Computed values

[r2SCAN] RuIn3 (P42/mnm), +2.4% uniaxial strain along [110], other dimensions held: elastic strain energy = 6.776 meV atom⁻¹, stress along the uniaxial loading direction (positive for tension) = 3.904 GPa
[DD-RSH-CAM] tetragonal Li7O2Cl3 (I4/mmm), at a pressure of 1.5 GPa: calculated direct band gap = 9.017 eV
[LDA] PbHfO3 (P21/m) (remark: doubtful: it includes the strain energy of another functional's geometry): formation enthalpy = -2.87 eV per atom
[r2SCAN] rhombohedral NbSrO3 (R-3c): near-Fermi-level density of states (DOS, window half-width ≈ 0.4 eV) = 0.258 states/eV per atom
[r2SCAN] cubic Li4HF3 (Pm-3m), shear strain of +1.5% between the [110] and [001] directions: avg. NN distance rNN = 1.999 angstrom, shortest center-to-vertex distance in the Li coordination polyhedron = 1.999 angstrom, largest Li–ligand distance in the first coordination shell = 1.999 angstrom
[PBEsol] CdZnTe2 (Pmc21), +4.5% shear strain between [100] and [001]: calculated direct band gap = 0.828 eV
[PBEsol] TiAuZnSi (Pmmm): formation enthalpy = -0.41 eV per atom
[r2SCAN] rhombohedral HfHgCl6 (R-3), +3% axial strain in the [0001] direction: elastic strain energy = 2.638 meV atom⁻¹, stress along the uniaxial loading direction (positive for tension) = 1.109 GPa
[GLLB-SC] tetragonal ZnBeTe2 (P-4m2), +1.6% axial strain in the [110] direction: calculated Eg = 2.54 eV
[PBEsol] tetragonal ZnO (P42/mnm) (remark: doubtful): static dielectric constant ε0 = 9.8 [measured: ZnO (P63mc): static permittivity = 8.75]
[PBEsol] GaAl6P7 (I-4m2): static dielectric constant ε0 = 10.8
[N12] monoclinic InTl2H3F6 (C2/m): hole conductivity effective mass (directional harmonic mean) = 2.945 m_e